compound; space group; system; functional; remark; result; experimental value
CuIrS2; -; (11-20) film, about 14 Å thick (on the ordered crystal's own axes); GGA-PBEsol; -; "cell length a 6.185 Å; b lattice parameter 6.859 Å; mean nearest-neighbor separation 2.178 Å; vertical distance between the top and bottom atoms 12.31 Å"; -
HfTa2Nb5N8; P1; -; GGA-PBEsol; -; density of states within about 0.4 eV of the Fermi energy 0.256 states/eV per atom; -
NaAlSe2; I-42d, no. 122; -; DFT-LDA; -; effective mass of electrons 0.20 m_0; -
rhombohedral Bi2Te3; -; Na_Bi center, 1-in-14 replacement; DD-r2SCANH; -; computed largest energy gap near the Fermi level 0.892 eV; undoped Bi2Te3 (trigonal, R-3m): band gap 0.13 eV
Ga5AlAs2Sb4; Pmm2, no. 25; -; GGA-PBEsol; -; computed ε(lowest unoccupied) − ε(highest occupied) 0.180 eV; -
ScAg3AsPO8; Cm, no. 8; -; vdW-DF-cx; -; volume 12.8 Å^3/atom; -
(11-20)-oriented SrGe2 surface; R-3m, no. 166; slab thickness = 8.2 Å; optPBE-vdW; -; electron affinity 3.37 eV; -
In2TeSe; -; ultrathin sheet; TM; doubtful; valence band maximum below the vacuum level 5.77 eV; -
Ni5Cu7; P3m1, no. 156; -; MS-PBEl; -; "density of states within about 0.4 eV of the Fermi energy 0.640 states/eV per atom; spin polarization near the Fermi level -42.76 %; largest local spin magnetic moment μ_spin 0.811 μB"; -
CoSn4; Ccce; (110) surface, 5.4 Å film; HSE; -; computed VBM–CBM gap 0.00 eV; -
SnHfGe2O7; C2, no. 5; F_i× center, calculated in a cell of 33 atoms; DD-r2SCANH; doubtful; computed largest energy gap near the Fermi level 2.360 eV; -
Ag3Al5; P-4m2, no. 115; Zn_Ag center (next to 4 Ag and 8 Al), 1-in-12 replacement; r2SCAN+SOC; doubtful; density of states within about 0.4 eV of the Fermi energy 0.350 states/eV per atom; -
(10-11)-oriented Co2PtNi2 surface; R-3m, no. 166; slab thickness = 6.7 Å; r²SCAN; -; surface energy per unit area 2.13 J/m2; -
(0 1 0)-oriented Ga2SSe2 surface; Cm, no. 8; slab thickness = 5.6 Å; r²SCAN; -; valence band maximum below the vacuum level 6.09 eV; -
NiHgF6; R-3; neutral Ni vacancy, 32-atom cell; HSE; doubtful; computed largest energy gap near the Fermi level 0.747 eV; -
SnSi7Ge8; P-42m, no. 111; V_Si× center (site 2 of 4), 32-atom host supercell, chemical potentials taken from the elemental phases; vdW-DF; doubtful: it includes the strain energy of another functional's geometry; energy of formation 2.37 eV; -
CoPt2; P-62m, no. 189; Ni_Pt center (12-fold site), 1-in-18 replacement; r²SCAN; -; energy of substitution 0.00 eV; -
Mg2Ti4CN; P-3m1, no. 164; -; AM05; -; density of states within about 0.4 eV of the Fermi energy 0.736 states/eV per atom; -
In2MnZnF6; Fm-3m, no. 225; Ga_Mn center, 1-in-4 replacement; HSE; doubtful: the moment doesn't fit the electron count, so bands are partly filled on this k-mesh; "computed largest energy gap near the Fermi level 3.453 eV; computed ε(lowest unoccupied) − ε(highest occupied) 0.000 eV; total spin moment per cell 14.75 μB; largest local spin magnetic moment μ_spin 4.637 μB"; -
(10-10)-oriented BaIrGa2 surface; P6_3/mmc, no. 194; slab thickness = 7.4 Å; HSE; -; computed VBM–CBM gap 0.00 eV; -
NaLiNb2Se4; P-3m1, no. 164; Nb_i× center, calculated in a cell of 32 atoms; MS-PBEl; -; computed ε(lowest unoccupied) − ε(highest occupied) 0.000 eV; -
Mg2Cd2Se3Te; R3m; neutral Cd vacancy (next to 4 Se), 32-atom cell, from the pure elements; MACE-MPA-0+D3(BJ) (machine-learned potential); -; energy of formation 2.03 eV; -
(1 1 0)-oriented Fr2TlAlF6 surface; Fm-3m, no. 225; slab thickness = 12.9 Å; r2SCAN+D3(BJ); -; surface energy per unit area 0.39 J/m2; -
CsNaHgS2; C2/m, no. 12; Na_i× center, calculated in a cell of 30 atoms; HSE; -; "computed largest energy gap near the Fermi level 3.183 eV; computed ε(lowest unoccupied) − ε(highest occupied) 0.000 eV"; -